Simulation summary

According to PET-MAD-S 1.6 (machine-learned potential), orthorhombic Sc$_{7}$Ge$_{2}$Te$_{2}$ in Imm2 has a bulk modulus of 72 GPa.